rutile osmium(IV) oxide (spin-orbit: if heavy) was studied in the bands' velocities (r²SCAN, with PBEsol's spin-orbit correction), where its plasma energy in r2SCAN equals 2.73 eV.

Within the bands' velocities (r²SCAN, with PBEsol's spin-orbit correction), PdAgAu2 (P4/mmm) (spin-orbit: if heavy) is found to have a plasma energy in r2SCAN of 6.81 eV.

Ac5InTe4 (I4/m) (spin-orbit: if heavy) was studied in the bands' velocities (r²SCAN, with PBEsol's spin-orbit correction), where its plasma energy in r2SCAN equals 2.99 eV.

Within DFT (r2SCAN), Pd5B2 (C2/c) is found to have a plasma energy in r2SCAN of 4.26 eV, a resistivity at 300 K of a square wire 8 nm wide in r2SCAN of 33.8 μΩ cm, a phonon-limited resistivity at 77 K by Ziman's formula in r2SCAN of 3.07 μΩ cm, a Drude lifetime of the electrons at 300 K in r2SCAN of 14.0 fs, a rise of the phonon-limited resistivity with temperature at 300 K in r2SCAN of 0.378 % per K and a ratio of the highest to the lowest resistivity by direction in r2SCAN of 1.32.

alpha-ditantalum carbide (P-3m1) (spin-orbit: if heavy) was studied in the bands' velocities (r²SCAN, with PBEsol's spin-orbit correction), where its plasma energy in r2SCAN equals 2.73 eV.

Within DFT (r2SCAN), titanium niobium silicide (Ti2NbSi) (Cmcm) is found to have a plasma energy in r2SCAN of 3.09 eV, a resistivity at 300 K of a square wire 8 nm wide in r2SCAN of 47.1 μΩ cm, a phonon-limited resistivity at 77 K by Ziman's formula in r2SCAN of 4.69 μΩ cm, a Drude lifetime of the electrons at 300 K in r2SCAN of 12.5 fs, a rise of the phonon-limited resistivity with temperature at 300 K in r2SCAN of 0.386 % per K and a ratio of the highest to the lowest resistivity by direction of 1.75.

Within the bands' velocities (r²SCAN, with PBEsol's spin-orbit correction), HfZrAsTe (R3m) (spin-orbit: if heavy) is found to have a plasma energy in r2SCAN of 4.33 eV.

Zr8C3O2 (C2/m) was studied in DFT (r2SCAN), where its plasma energy in r2SCAN equals 2.48 eV, its resistivity at 300 K of a square wire 8 nm wide in r2SCAN equals 76.0 μΩ cm, its phonon-limited resistivity at 77 K by Ziman's formula in r2SCAN equals 10.75 μΩ cm, its Drude lifetime of the electrons at 300 K in r2SCAN equals 8.8 fs, its rise of the phonon-limited resistivity with temperature at 300 K equals 0.399 % per K and its ratio of the highest to the lowest resistivity by direction in r2SCAN equals 2.39.

sodium tantalum hydride (Na2TaH6) (P-62m) was studied in DFT (r2SCAN), where its plasma energy in r2SCAN equals 3.03 eV, its resistivity at 300 K of a square wire 8 nm wide in r2SCAN equals 62.6 μΩ cm, its phonon-limited resistivity at 77 K by Ziman's formula in r2SCAN equals 9.33 μΩ cm, its Drude lifetime of the electrons at 300 K in r2SCAN equals 8.1 fs, its rise of the phonon-limited resistivity with temperature at 300 K in r2SCAN equals 0.451 % per K and its ratio of the highest to the lowest resistivity by direction in r2SCAN equals 1.68.

Hf2BAs (P63/mmc) (spin-orbit: if heavy) was studied in the bands' velocities (r²SCAN, with PBEsol's spin-orbit correction), where its plasma energy in r2SCAN equals 3.88 eV.

Within the bands' velocities (r²SCAN, with PBEsol's spin-orbit correction), zirconium thallium carbide (Zr2TlC) (R-3m) (spin-orbit: if heavy) is found to have a plasma energy in r2SCAN of 4.03 eV.

scandium bismuth antimonide (Sc3BiSb2) (Immm) (spin-orbit: if heavy) was studied in the bands' velocities (r²SCAN, with PBEsol's spin-orbit correction), where its plasma energy in r2SCAN equals 2.46 eV.

the Ir-Sn compound IrSn (P-62m) (spin-orbit: if heavy) was studied in the bands' velocities (r²SCAN, with PBEsol's spin-orbit correction), where its plasma energy in r2SCAN equals 5.36 eV.

Within DFT (r2SCAN), titanium carbide (Ti6C5) (C2/m) is found to have a plasma energy in r2SCAN of 3.46 eV, a resistivity at 300 K of a square wire 8 nm wide in r2SCAN of 28.6 μΩ cm, a phonon-limited resistivity at 77 K by Ziman's formula in r2SCAN of 0.55 μΩ cm, a Drude lifetime of the electrons at 300 K in r2SCAN of 25.2 fs, a rise of the phonon-limited resistivity with temperature at 300 K in r2SCAN of 0.543 % per K and a ratio of the highest to the lowest resistivity by direction in r2SCAN of 1.35.

Within the bands' velocities (r²SCAN, with PBEsol's spin-orbit correction), hafnium aluminum silicide (Hf2Al5Si) (P-4m2) (spin-orbit: if heavy) is found to have a plasma energy in r2SCAN of 3.60 eV.

ScHf7Os8 (P4/mmm) was studied in the bands' velocities (r²SCAN, with PBEsol's spin-orbit correction), where its plasma energy in r2SCAN equals 4.05 eV.

Within DFT (r2SCAN), the Ca-Ag-Al compound CaAg11Al (C2/m) is found to have a plasma energy in r2SCAN of 5.72 eV, a resistivity at 300 K of a square wire 8 nm wide in r2SCAN of 24.0 μΩ cm, a phonon-limited resistivity at 77 K by Ziman's formula in r2SCAN of 2.04 μΩ cm, a Drude lifetime of the electrons at 300 K in r2SCAN of 14.8 fs, a rise of the phonon-limited resistivity with temperature at 300 K in r2SCAN of 0.348 % per K and a ratio of the highest to the lowest resistivity by direction in r2SCAN of 1.39.

Sc3Pd7Au2 (P4/mmm) (spin-orbit: if heavy) was studied in the bands' velocities (r²SCAN, with PBEsol's spin-orbit correction), where its plasma energy in r2SCAN equals 3.53 eV.

the Pt-Be-Al compound PtBe4Al (P-6m2) was studied in DFT (r2SCAN), where its plasma energy in r2SCAN equals 2.07 eV, its resistivity at 300 K of a square wire 8 nm wide in r2SCAN equals 126.2 μΩ cm, its phonon-limited resistivity at 77 K by Ziman's formula in r2SCAN equals 6.56 μΩ cm, its Drude lifetime of the electrons at 300 K in r2SCAN equals 17.6 fs, its rise of the phonon-limited resistivity with temperature at 300 K equals 0.432 % per K and its ratio of the highest to the lowest resistivity by direction in r2SCAN equals 1.05.

Within the bands' velocities (r²SCAN, with PBEsol's spin-orbit correction), the Mg-Pd-Pt-Ag compound Mg4PdPtAg2 (P4/mmm) (spin-orbit: if heavy) is found to have a plasma energy in r2SCAN of 7.21 eV.

Pt2HfAl (P63/mmc) (spin-orbit: if heavy) was studied in the bands' velocities (r²SCAN, with PBEsol's spin-orbit correction), where its plasma energy in r2SCAN equals 3.96 eV.